- low-density a-InGaZnO4 model with ρ = 5.24 g·cm⁻³, Ga atom (bonded to 4 O; 3.48 Å from the defect) at an O vacancy (charge +2; the missing O was bonded to 1 In, 1 Ga and 1 Zn; nearest metals In at 2.2 Å, Zn at 2.7 Å, Ga at 2.8 Å, Zn at 3.0 Å and Zn at 3.2 Å): LAK on r2SCAN geometries (remark: such values missed their lab check; a learned potential made the glass) quadrupole coupling C_Q of ⁷¹Ga 16.9 MHz